First-principles data

Compound; Space group; System; Theory; Remark; E_form [eV]
Bi1 Ca1 Cu1; P31m, #157; v_Ca[0] center, 27-atom simulation cell, with respect to the elemental phases; hybrid DFT (HSE06); doubtful: it includes the strain energy of another functional's geometry; 2.7
Ga1 Rh4 Sc2 Zn1; P4/mmm, #123; Rh_Sc[0] center (site 1 of 2), 32-atom simulation cell, with respect to the elemental phases; DFT (r2SCAN); -; 3.0
Ca5 Mn1 Se6; C2/m, #12; Se_i[0] center, 36-atom simulation cell, with respect to the elemental phases; r2SCAN+rVV10; doubtful: it includes the strain energy of another functional's geometry; 1.6
Fe4 Ni5 Pt3; Amm2, #38; Fe_Pt[0] center (next to 6 Fe and 6 Ni), 24-atom simulation cell, with respect to the elemental phases; DFT (PBEsol); doubtful: it relaxed to a cell whose proportions differ from the given one's by over 8%; 0.7
WPt9In2; P4/mmm; neutral Pt-on-In antisite, 24-atom cell, from the pure elements; r2SCAN+SOC; doubtful: it includes the strain energy of another functional's geometry; 1.8
Hg1 S2 Te1 Zn2; P3m1, #156; S_Hg[0] center, 24-atom simulation cell, with respect to the elemental phases; AM05; doubtful: it includes the strain energy of another functional's geometry; 2.3
Ba1 Ca4 Sr4; I4/mmm, #139; Ba_Sr[0] center, 27-atom simulation cell, with respect to the elemental phases; r2SCAN+SOC; doubtful: it includes the strain energy of another functional's geometry; 0.1
Ba2 Pt3; C2/c, #15; v_Pt[0] center (site 2 of 2), barium-rich, 30 atoms/cell; DFT (PBEsol); -; 0.5
NaSrLaF6; P3; neutral H interstitial, 27-atom cell, from the pure elements; DFT (PBEsol); -; 2.6
Ir4Cu3O12; Im-3; neutral Cu vacancy, 38-atom cell, from the pure elements; DFT (PBEsol); -; 1.4
Al3 Cu1 Nb2; R-3m, #166; Cu_Al[0] center, 24-atom simulation cell, with respect to the elemental phases; hybrid DFT (HSE06); doubtful: it includes the strain energy of another functional's geometry; 1.0
C1 Ga1 Mn1 Mo1; P63mc, #186; Mo_Ga[0] center, 32-atom simulation cell, with respect to the elemental phases; r2SCAN+rVV10; -; 1.9